Computed values

According to DFT-PBEsol, grain boundary diffusion of Ru along the Σ3(112)[11̄0] symmetric tilt boundary of fcc Cu (remark: the same calculation in r2SCAN missed its lab check) has an energy penalty for substitutional occupancy by Ru relative to its most stable state there of 0.00 eV, an energy of the Ru–vacancy complex on Cu sites above the most stable Ru configuration there of 0.82 eV and a relative energy of the Ru interstitial or interstitialcy, referenced to the most stable Ru state there of 1.31 eV.